First-principles data

InGa2Al3P6 (space group C2) was studied in PET-OMAD-S (machine-learned potential), where its average volume per atom equals 21 Å^3/atom.
A neutral Ru vacancy (next to 2 Rh and 10 Ru) in intermetallic Ru5Rh (space group R32) (24-atom cell, Ru-rich) was studied in GGA-PBEsol, where its ΔEf equals 2.8 eV.
BiBa2SbO6 (010) (space group C2/m) (12.0 Å film) was studied in HSE, where its average nearest-neighbor distance equals 2.136 Å, its distance between the top and bottom atomic planes of the slab equals 11.12 Å and its min. internuclear distance equals 1.899 Å.
Within HSE, intermetallic NbPt4Pd2 (110) (space group C2/m) (10.7 Å film) is found to have a N(E) within ~0.2 eV of EF of 0.427 states/eV per atom.
The neutral K self-interstitial in K2CdSnS4 (potassium cadmium tin sulfide) (space group C2) (32-atom cell, from the pure elements) was studied in LDA (remark: doubtful: it includes the strain energy of another functional's geometry), where its ΔEf equals -0.8 eV.
O3-NiO2 was studied in r2SCAN+D3(BJ) (remark: doubtful), where its hole conductivity effective mass (directional harmonic mean) equals 3.571 m₀.
Within LDA, VNbO4 (vanadium niobium oxide) (space group C2/m) is found to have a magnetization M of 0.3 μB per atom.
Within rev-vdW-DF2, PdRb2F2Cl2 (space group Cmmm) (remark: doubtful) is found to have a calculated largest energy gap near the Fermi level of 1.949 eV.